First-principles data

* wurtzite AlN (space group P63mc), Zr on Al's site next to a vacancy of N, charge +1, spin 1/2, about Cs symmetry, nucleus: Al with 3 N at 1.86 to 1.90 Å, 2.91 Å from the atom with the most spin: PBEsol on HSE06 geometries (remark: the isotropic part lacks core polarization) a_iso(²⁷Al) 109 MHz, ²⁷Al anisotropic hyperfine constant b (A∥ = a + 2b) 13.6 MHz